First-principles data

formula & symmetry & functional & longitudinal speed of sound in a polycrystal [km/s] & transverse speed of sound in a polycrystal [km/s] & elastic Debye temperature [K] \\
\hline
In5GaP6 & P31m & PET-OMAD-S (machine-learned potential) & 4.799 & 2.591 & 296.6 \\
InGa2Al2P5 & Imm2, orthorhombic & DFT-PBEsol & 6.247 & 3.516 & 420.7 \\